{"formula": "MgNaAs", "sg": "P4/nmm, no. 129", "xc": "DFT-PBEsol", "hole mass (harmonic mean over directions) [m_e]": 0.253}
{"formula": "fluorite CaF2", "case": "-1% (001) biaxial strain", "xc": "DFT-PBE", "hole mass (harmonic mean over directions) [m_e]": 1.957, "energy relative to the unstrained cell [meV/atom]": 1.455, "mean in-plane stress, positive in tension [GPa]": -1.712}
{"formula": "ordered K0.5Li0.5Br", "sg": "P4/mmm, no. 123", "xc": "DFT-r2SCAN", "hole mass (harmonic mean over directions) [m_e]": 1.176}
{"formula": "Al6PN5", "sg": "P31m", "xc": "DFT-PBE", "remark": "doubtful", "hole mass (harmonic mean over directions) [m_e]": 0.784}
{"formula": "cristobalite-like GeSe2", "sg": "I-42d", "xc": "PBEsol+SOC", "hole mass (harmonic mean over directions) [m_e]": 0.354}
{"formula": "NaCsS", "sg": "P4/nmm, no. 129", "case": "1.5 GPa", "xc": "DFT (LDA)", "hole mass (harmonic mean over directions) [m_e]": 1.171}
{"formula": "KZnP", "sg": "P-6m2", "case": "on the lattice of KZnAs", "xc": "AM05", "hole mass (harmonic mean over directions) [m_e]": 0.207}
{"formula": "MgCd2Te3", "sg": "I-4m2", "xc": "PBE+D3(BJ)", "hole mass (harmonic mean over directions) [m_e]": 0.248}